Calculated properties

Q: What does RPBE ΔSCF on r2SCAN+rVV10 geometries give for a C atom (in C8H12Pt; bonded to 3 C) of reacted Pt(MeCp)Me3 (split into C8H12Pt (on Al and Ru), CH3 (on Al and Ru) and H (on Ru)) on clean RuAl(110) surface (surface concentration Γ = 1.00 nm⁻²) (remark: its lab check passed, but had no case like this; other products may be lower)?
A: The carbon 1s electron binding energy below the Fermi level after calibration against a single experimental peak is 283.89 eV.

Task: estimate the CCSD(T)//ωB97X-D3(BJ) result for the gas-phase reaction e + ScS → Sc⁺ + S + 2e (remark: not checked against measurements; a large triples correction).
Answer: thermochemical threshold at 0 K 11.35 eV

Task: estimate the r2SCAN ΔSCF result for a Zn atom (neighbours O at 1.96, 2.01 and 2.04 Å; H at 1.69 Å; nearest metal In at 3.10 Å; 1.69 Å from the defect) at an O vacancy holding two H (charge 0; as two H on metals; the missing O was bonded to 2 In and 2 Zn; nearest metals Zn at 1.9 Å, In at 2.2 Å, Zn at 2.5 Å, In at 2.5 Å and Zn at 3.0 Å) in amorphous 3:1:1 indium-gallium-zinc oxide (remark: not checked against measurements; a learned potential made the glass).
Answer: ΔBE(Zn 2p) relative to the Zn mean in the defect-free film -0.01 eV

Q: What does PBE0-D3(BJ)//ωB97X-D3(BJ) give for the gas-phase dissociative ionization e⁻ + Te(iPr)F → TeF + iPr⁺ + 2 e⁻ (remark: not checked against measurements)?
A: The thermochemical threshold at 0 K is 9.48 eV.

Q: What does r2SCAN+rVV10//rev-vdW-DF2 give for the elementary step Ti(C2H4)(CH3)Cl2* → Ti(CH3)Cl2* + C2H4* on Al-terminated γ-phase TiAl(110) (remark: the same calculation in rev-vdW-DF2 missed its lab check; the slab's lower magnetic state isn't used)?
A: The activation energy from the adsorbed reactant is 0.72 eV.

Q: What does HSE06 on r2SCAN+rVV10 geometries give for a free-standing (100) film of 6 cation layers cut from monoclinic (P21/c) HfO2 (with 3 H2O taken up on each face per 27 Å² cell) (remark: not checked against measurements)?
A: The energy measured from the monoclinic (P21/c) bulk and a reservoir of free H2O at 0 K is -66.6 meV per cation.

Q: What does transition-state theory with Eckart tunneling on PW6B95-D3(BJ)//ωB97X-D3(BJ) give for the gas-phase ligand exchange MoO2(acac)2 + AlH3 → MoH(O)2(acac) + AlH2(acac) (acac: acetylacetonate) (remark: not checked against measurements; in ωB97M-V at 300 °C it's limited by collisions, so only an upper bound; overstated, as the saddle lies below the reactants; a second search found a slower path, over a saddle)?
A: The log10(k_∞/cm³ molecule⁻¹ s⁻¹) at 100 °C is -9.4, the log10(k_∞/cm³ molecule⁻¹ s⁻¹) at 200 °C is -9.3, the log10(k_∞/cm³ molecule⁻¹ s⁻¹) at 300 °C is -9.3 and the log10(k_∞/cm³ molecule⁻¹ s⁻¹) at 400 °C is -9.6.

Q: What does scalar-relativistic PBE0 give for the V–Tl pair (neutral atoms, isolated) (lowest-energy electronic solution found, vs. two non-interacting atoms) (remark: not checked against measurements; lacks spin-orbit coupling, which matters here)?
A: The energy relative to the separated atoms at R = 1.6 Å is 16.49 eV, the energy relative to the separated atoms at R = 1.8 Å is 6.863 eV, the energy relative to the separated atoms at R = 2 Å is 2.268 eV, the energy relative to the separated atoms at R = 2.2 Å is 0.164 eV and the energy relative to the separated atoms at R = 2.4 Å is -0.695 eV.

Task: estimate the r2SCAN+rVV10 result for the reaction Cl* + SiH4 → H* + SiH3Cl on Si(100)-(2×1):Cl with one Cl per dimer atom (1.18 nm² periodic slab model).
Answer: d_H-Si (new bond, product state) 1.49 Å

Task: estimate the PBEsol on r2SCAN geometries result for Sn substituting for In at the (111) coherent twin boundary in InAs in F-43m (twinned by rotation, not reflection, net charge +1) (remark: not checked against measurements).
Answer: dopant segregation energy at the site closest to the fault plane, taken from the side of the polar fault with the lower dopant energy, negative values meaning segregation is favored 0.007 eV and dopant segregation energy at the most favorable site near the fault, taken from the side of the polar fault with the lower dopant energy, negative values meaning segregation is favored -0.003 eV

Q: What does a collision-limit estimate on ωB97M(2)//PBE0-D3(BJ) with Lindemann falloff give for the gas-phase reaction ZrI3 → ZrI2 + I (remark: not checked against measurements; a ground state's spin is unsure)?
A: The log10 of the upper-bound rate coefficient in s⁻¹ (300 °C, 100 Pa N2 buffer gas) is -19.1.

Q: What does scalar-relativistic r2SCAN give for the Ga–Se pair (neutral atoms, isolated) (lowest state found, positive when the dipole vector (− to +) points toward Se)?
A: The net electric dipole at a pair distance of 2 Å is -2.33 D.

Q: What does RPBE//r2SCAN+rVV10 give for the etch reaction AgCl(s) + 2 PMe3(g) → AgCl(PMe3)2(g) of bulk AgCl in Fm-3m (remark: only r2SCAN+rVV10 has a lab check's verdict)?
A: The overall energy of reaction per atom etched is -0.80 eV.

Q: What does PBE0-D3(BJ)/SMD//B3LYP-D4 give for the aqueous cleavage of the Zr-O bond of Zr(OH)3-OSi(OH)3 (a cluster model of a silicate of Zr) by F⁻ (3 further explicit waters, etchant at 1 mol/L, a path on which the metal first binds the new group) (remark: this method missed its lab check; includes the metal's uptake of water; the metal may hold too few waters; forms with a further bridge, which can be much lower, were left out)?
A: The Gibbs free energy of the product complex relative to the separated reactants at 25 °C is -18.4 kJ mol⁻¹.

Q: What does RPBE//rev-vdW-DF2 give for CNH(ads) on Pt(111) (remark: the same calculation in rev-vdW-DF2 missed its lab check)?
A: The ΔE_form with CH4, NH3 and H2 gases as the energy reference is 2.22 eV.

Task: estimate the r2SCAN+rVV10 result for TiBr4 on bare NiSi(010), Miller indices referred to the Pnma cell with b as the short axis (coverage 0.89 per nm², reacted: split into TiBr3 (on Ni and Si) and Br (on Si), 1 Br-Ti bond opened) (remark: not checked against measurements; the thin slab distorts; the surface is metastable, as it has a lower form; other products may be lower).
Answer: reactive adsorption energy from the gas (negative if exothermic) -2.61 eV